{"compound": "monoclinic RbSnInBr4Cl2", "space_group": "C2", "system": "-2.4% biaxial strain parallel to (001)", "method": "DFT (LDA)", "energy relative to the unstrained cell [meV/atom]": 2.677, "mean in-plane stress, positive in tension [GPa]": -0.484}
{"compound": "tetragonal CaMg3Zn", "space_group": "I4mm", "method": "AM05", "energy of formation [eV/atom]": 0.0}
{"compound": "hexagonal CoSi2Al6", "space_group": "P-62m", "method": "DFT-r2SCAN", "volume [Å³/atom]": 15}
{"compound": "hexagonal Ta4GaC2P", "space_group": "P-6m2", "method": "HSEsol", "volume [Å³/atom]": 14}
{"compound": "hexagonal MoVSe4", "space_group": "P-6m2", "system": "lattice parameters set to MoVS4 values", "method": "DFT (LDA)", "net moment [μB/atom]": 0.0}
{"compound": "orthorhombic InAl2P3", "space_group": "Imm2", "method": "DFT-PBEsol", "bulk modulus [GPa]": 80}
{"compound": "WC-type RuB", "method": "PET-OMAD-S (machine-learned potential)", "elastic constant C44 [GPa]": 153.8, "Poisson's ratio (Hill average)": 0.270, "longitudinal speed of sound in a polycrystal [km/s]": 7.453, "transverse speed of sound in a polycrystal [km/s]": 4.181, "elastic Debye temperature [K]": 645.1}
{"compound": "monoclinic PbSn2ZnS4", "space_group": "Cm", "method": "DFT-r2SCAN", "volume [Å³/atom]": 26}